DFT results

According to r2SCAN+rVV10, Cs3Sb2I9 (P-3m1) has a pressure coefficient of the band gap dE_g/dP of -162 meV/GPa, a computed hydrostatic deformation potential of the gap (dE_g/dlnV) of 2.31 eV, a computed volume deformation potential of the minimum direct band gap of 1.83 eV and a modulus of hydrostatic compression of 14.3 GPa.